Calculated properties

Calculations on GaIn2As3 in Cmc21, no. 36 with PBE yield an atomic volume of 28 A^3/atom. Calculations on CuMgO2 in Pm, no. 6 with PBE yield an atomic volume of 12 A^3/atom. Calculations on Zn2CdO3 in Cm, no. 8 ([010] axis strained uniaxially by +1%) with PBEsol yield an atomic volume of 13 A^3/atom. Calculations on ordered BaHf0.5Zr0.5O3 in Fm-3m, no. 225 with AM05 yield an atomic volume of 15 A^3/atom.